Calculated properties

r2SCAN+rVV10 predicts that BaIn3Bi2 in C2/m has a states at Fermi level with spin-orbit coupling of 0.42 per eV per atom.

r2SCAN gives BaRh6SiSb3 in P-6m2, hexagonal an interband ε2 (3 eV) of 13 and an interband ε2 (5 eV) of 7.1.